Simulation summary

formula & space group & system & theory & remark & result \\
\hline
bare Cu(111) & - & Ta atom (bonded to 5 F, and to Cu of the surface) of intact adsorbed TaF5, coverage 1.14 per nm² & r2SCAN ΔSCF on r2SCAN+rVV10 geometries & its lab check passed, but had no case like this; its calibration, in a metal, may not carry over; less sure for a transition metal in a compound & binding energy of the Ta 4f7/2 photoemission line (zero at the Fermi level, calibrated using one measured line) 26.85 eV \\
atomic F adsorbed on fluorinated monoclinic HfO2(001), with 7.6 bridging F per nm² & - & areal density of adsorbates: 0.95 nm⁻² & HSE06-D3//r2SCAN+rVV10 & not checked against measurements; one of several forms of this termination; the surface is metastable, as it has a lower form & E$_{ads}$ (negative for stable adsorption) -2.00 eV; E(adsorbate/surface) − E(surface) − ½E(F$_2$) -1.22 eV \\
two-atom system of uncharged Be and Sr in free space & - & lowest potential curve found, separated-atom asymptote set to zero & scalar-relativistic MP2 & not checked against measurements; less sure, as one determinant describes the pair poorly & pair potential V(r) at r = 2 Å 3.388 eV; pair potential V(r) at r = 2.6 Å 1.033 eV; pair potential V(r) at r = 2.8 Å 0.678 eV; pair potential V(r) at r = 3 Å 0.465 eV \\
Y/1T-PtSe$_2$ monolayer with one upper-face Se monovacancy (one Y atom, no substrate) & - & - & r2SCAN+rVV10 & this method missed its lab check & saddle-point energy for permeation relative to the free atom -5.03 eV; energy relative to bulk Y at the transition state for passing through -0.70 eV; transition-state energy of through-layer migration, adatom on the pristine layer as reference -0.46 eV \\
antimony ad-atom on a single freestanding sheet of 2H-phase MoSe$_2$ & - & - & r2SCAN+rVV10 & such values missed their lab check & charge-state transition level (+/0) referenced to the VBM 0.35 eV; charge-state transition level (+/0) under the CBM 1.22 eV; (+1/0) charge transition level relative to the vacuum level -5.23 eV; charge-state transition level (0/-) referenced to the VBM 1.71 eV; charge-state transition level (0/-) under the CBM -0.14 eV; (0/-1) charge transition level relative to the vacuum level -3.87 eV \\
SiF2 adsorbed on Ru(0001), with a full layer of H in fcc hollows & - & coverage 0.99 per nm², intact & r2SCAN+rVV10 & not checked against measurements; a bond of the surface opens & E$_{ads}$ (negative for stable adsorption) -2.38 eV \\
HfSiO$_4$ with an amorphous structure & - & reaction Si-O + H2 → Si-H + H-O of one molecule with one Si-O bond, one representative site, d(Si–O) = 1.61 Å, ∠Si–O–Si = 136°, attacked Si bound to 4 O, leaving O to 2 Si & r2SCAN on r2SCAN+rVV10 geometries & not checked against measurements; a learned potential made the glass; the search is unsure in glasses with a metal & energy of the pre-reaction complex relative to the gas-phase molecule and the bare glass 0.07 eV \\
gas-phase reaction Hf(N(CH3)2)3Cp + SiH3NHSiH3 → Hf(N(SiH3)2)(N(CH3)2)3 + CpH & - & second reactant: a molecular model of an imide bridge; surface modeled: silicon nitride & transition-state theory with Eckart tunneling on ωB97M-V//ωB97X-D3(BJ) & not checked against measurements & log₁₀ reaction probability per collision (100 °C, high-pressure limit) -21.8; log₁₀ reaction probability per collision (200 °C, high-pressure limit) -18.8; log₁₀ reaction probability per collision (300 °C, high-pressure limit) -16.8; log₁₀ reaction probability per collision (400 °C, high-pressure limit) -15.3 \\
free-standing (011) slab of polar orthorhombic (Pca21) Hf$_{0.5}$Zr$_{0.5}$O$_2$ with 8 cation layers & - & polar axis c, Hf and Zr in alternate planes, at -3% biaxial strain, bare, faces named by its polarization as cut & LDA on r2SCAN+rVV10 geometries & not checked against measurements; the film left that phase as it relaxed, and what it became depends on the search & (E$_{slab}$ − N·E$_{bulk}$)/(2A), with E$_{bulk}$ at the same strain as the slab 1.424 J/m^2; relative energy (unstrained monoclinic P21/c bulk taken as zero) 466.9 meV per cation; vacuum level offset ΔE$_{vac}$ (positive polar face minus negative polar face) 0.00 eV \\
Al adatom on a free-standing 1T-ZrS$_2$ monolayer with a nearest-neighbour S divacancy across the layer, one vacancy in the top and one in the bottom face & - & at the saddle point for penetration through the sheet & r2SCAN+rVV10 & the spin state depends on the k-mesh & Hirshfeld atomic spin moment, Al 0.33 μB; total magnetic moment 3 μB \\
polar orthorhombic (Pca21) Hf0.5Zr0.5O2 with Ti on 6.25% of the cation sites & - & (111) film at +3% biaxial strain, one quasi-random Hf15Zr15Ti2O64 cell & r2SCAN+rVV10 & - & volumetric mass density 7.787 g/cm3; effective polar phonon frequency ω$_{eff}$ 239 cm⁻¹ \\
monoclinic (P21/c) ZrO2 with N on 1.56% of the anion sites and F on 1.56% of the anion sites & - & no applied stress or strain, modeled with a Zr$_{32}$O$_{62}$NF cell & DFT-PBEsol & - & ⟨ε^S⟩, static relative permittivity 20.4; smallest principal component of the clamped static dielectric tensor 16.9; second-largest principal static permittivity at constant strain 21.4; largest principal static dielectric constant at fixed strain 23.0 \\
the reaction chain-C6* → CCCCC* + C* on Si-terminated PtSi(011) (axes b < a < c) & - & chain-C6: a chain of bare carbon atoms & optB88-vdW//rev-vdW-DF2 & the same calculation in rev-vdW-DF2 missed its lab check & activation energy from the adsorbed reactant 2.68 eV \\
amorphous Ta$_2$O$_5$ with 4.7 OH/nm² & - & reaction O-H* + Ru(EtCp)2 → O-Ru(EtCp)* + EtCpH (Ru(EtCp)2 = bis(ethylcyclopentadienyl)ruthenium) at a full inhibitor layer of (dimethylamino)trimethylsilane (bound by SiMe3(NMe2) + H* → SiC3H9* + C2H7N; 3.9 per nm²), less one molecule per cell,, in-plane cell area 1.27 nm², pressure of the gas 10 Pa & transition-state theory on r2SCAN+rVV10 & not checked against measurements; crowded by its periodic images; one patch of a glass that a learned potential made; the slab has a lower form; with estimated vibrations & Arrhenius E$_a$ of the reaction from the adsorbed state at 250 °C 2.54 eV; log10 of the pre-exponential factor for the reaction from the adsorbed state in s⁻¹ at 250 °C 12.0; lg(k/s⁻¹) for the reaction starting from the adsorbed state, 250 °C -12.4 \\
a-InGaZnO$_4$ (cooling rate 270 K/ps) & - & O atom (bonded to 1 In, 1 Ga and 2 Zn; 2.74 Å from the defect) at an O vacancy (charge 0; the missing O was bonded to 1 Ga and 2 Zn; nearest metals Ga at 1.5 Å, Zn at 1.7 Å, Zn at 1.9 Å, Ga at 2.7 Å and Ga at 2.7 Å) & DFT-r2SCAN & such values missed their lab check; a learned potential made the glass; includes a lasting rearrangement of the glass & NQCC C_Q for ¹⁷O 3.06 MHz; electric-field-gradient (EFG) asymmetry η 0.87 \\
amorphous In2O3 & - & reaction In-O + H2O → In-OH + H-O of one molecule with one In-O bond, at one 2.23 Å bond picked as typical, with the attacked In bonded to 6 O, and the leaving O to 4 In at angles of 101°, 103° and 114° to the bond & r2SCAN+rVV10 & this method missed its lab check on reaction energies; a learned potential made the glass; other bonds change too; the search is unsure in glasses with a metal; includes a lasting rearrangement of the glass & ΔG$_r$ (T = 25 °C, p$_i$ = 1 bar for every gas) 0.97 eV; ΔG$_r$ (T = 400 °C, p$_i$ = 1 bar for every gas) 1.63 eV; ΔG$_r$ (T = 900 °C, p$_i$ = 1 bar for every gas) 2.47 eV \\
thermal ALD of CoSi on Co/Si-terminated CoSi(100) from Co(iPr-dad)2, then Si2H6 & - & doses: 10 Pa for 2 s then 100 Pa for 10 s, with 5 s purges, iPr-dad: 1,4-diisopropyl-1,4-diazabutadiene & a mean-field microkinetic model on rev-vdW-DF2 (worse than guessing on published processes) & this model missed its lab check; growth from the precursor alone may be false; the model has no sink for the precursor's carbon, so any that stays limits growth; no growth of CoSi, with solid Si3N4 favoured; that may be false, as this functional puts deposition too far uphill; not yet steady & net Co GPC at 100 °C 0.0083 atoms/nm²; net Si GPC at 100 °C 0.017 atoms/nm² \\
trimolybdenum silicide & Pm$\bar{3}$n, cubic & - & DFT-r2SCAN & - & mean net Bader charge per Mo atom 0.20 e; mean net Bader charge per Si atom -0.61 e \\
entrance-channel complex of the gas-phase SiH(CH$_3$)$_3$ + O → SiH(CH$_2$)(CH$_3$)$_2$ + OH abstraction & - & spin multiplicity 3 & PW6B95-D3(BJ)//ωB97X-D3(BJ) & not checked against measurements & enthalpy relative to the separated reactants at 298 K -9.1 kJ mol⁻¹ \\
gaseous MnO3⁺ & - & triplet, rearranged, cation of: manganese trioxide & ωB97X-D3(BJ) & - & vibrational zero-point energy 0.200 eV \\
dissociation of adsorbed HCOOH into adsorbed COOH and H on O-precovered Mo(110) (10.7 O atoms per nm²) & - & surface cell area 1.12 nm² & rev-vdW-DF2 & not checked against measurements; the layer rearranges into a lower form than its reference; the layer has a lower arrangement that the search missed & ΔE of reaction with adsorbates at infinite separation -0.67 eV \\
free-standing α-Al$_2$O$_3$(11$\bar{2}$0) slab (corundum, R$\bar{3}$c) with 2 cation layers & - & bare slab, Miller indices for a 4.8 × 4.8 × 13.0 Å cell & r2SCAN+rVV10 & not checked against measurements; it may have no barrier to the lower form; only metastable & d_1,2 (cation layers numbered from the surface, mean of both surfaces) 2.313 Å \\
H$_2$O* + I* → HI* + OH* on Al-terminated Al$_3$Ta(110) & - & - & harmonic transition-state theory on rev-vdW-DF2 & this method missed its lab check on barriers; a lower minimum lies just before the saddle & 200 °C forward rate constant per site at unit coverages, log10(k/s⁻¹) 6.9; 300 °C forward rate constant per site at unit coverages, log10(k/s⁻¹) 7.7; 400 °C forward rate constant per site at unit coverages, log10(k/s⁻¹) 8.2 \\
gaseous SiCl(OSiH3)3 & - & - & ωB97X-D3(BJ) & - & μ 0.12 D \\